First-principles data

Task: estimate the r2SCAN+rVV10 shifted to the HSE06 gap result for tellurium dibromide (TeBr₂) (space group P1).
Answer: refractive index at long wavelengths 2.89, electronic permittivity 8.34, refractive index at 589 nm 4.17, birefringence at long wavelengths 0.409, birefringence at 589 nm 2.341 and onset of direct absorption at 1 per μm 1.92 eV